Computed values

reaction CH3C(CH2)C(CH3)CH3* → dmbd* + H* on Ru(10-15), dmbd: 2,3-dimethylbutadiene by rev-vdW-DF2 (remark: not checked against measurements) => reaction energy with each species adsorbed separately -0.60 eV
reaction Mo(acac)* → Mo* + acac* on Mo(110), acac: acetylacetonate by RPBE//rev-vdW-DF2 (remark: this method puts whole depositions too far uphill) => reaction energy with each species adsorbed separately -0.06 eV